{"compound": "Co2PdRuSi8", "space_group": "No. 123", "method": "vdW-DF", "density of states within about 0.4 eV of the Fermi energy [states/eV per atom]": 0.331}
{"compound": "MgTe4Y2", "space_group": "No. 187", "method": "DFT (LDA)", "heat of formation [eV/atom]": -0.96}
{"compound": "monoclinic NbTe2", "space_group": "No. 12", "system": "at 3 GPa", "method": "PBE+D3(BJ)", "density of states at the Fermi energy [states/eV per atom]": 0.398}
{"compound": "Mg4MnO5", "space_group": "No. 166", "system": "ε_[0001] = +1.6%, uniaxial", "method": "rigid-ion Morse (force field)", "atomic volume [A^3/atom]": 9.9}
{"compound": "WMo3S8", "space_group": "Pmm2", "method": "GFN1-xTB (tight binding)", "remark": "doubtful: it relaxed to a cell whose proportions differ from the given one's by over 8%", "harmonic average of the effective mass of holes over crystal directions [mₑ]": 0.942, "polycrystalline shear modulus in the Voigt-Reuss-Hill approximation [GPa]": 27.88, "Young's modulus (Voigt–Reuss–Hill average) [GPa]": 71.73, "νH": 0.286}
{"compound": "HLiS", "space_group": "No. 40", "system": "shear strain of +6.75% between the [001] and [010] directions", "method": "GW (G₀W₀@PBE)", "calculated Eg (direct) [eV]": 5.776}
{"compound": "hexagonal CdSe", "system": "ε_[11-20] = +1.5%, uniaxial", "method": "Stillinger-Weber (force field)", "remark": "without LO-TO splitting", "highest optical phonon frequency at Γ [1/cm]": 258}
{"compound": "ordered PbS0.25Se0.75", "space_group": "No. 123", "system": "under uniaxial strain of -4.5% in the [001] direction, other dimensions fixed", "method": "DFT-PBE", "remark": "without LO-TO splitting", "highest optical phonon frequency at Γ [1/cm]": 211}